When KNaBeGeCl6 (space group #146) is calculated with WC, the theoretical band gap is 4.3 eV.